{"formula": "tetragonal BiOBr", "sg": "P4/nmm", "case": "sheet, 1 layer", "xc": "rev-vdW-DF2", "electron affinity χ [eV]": 5.03}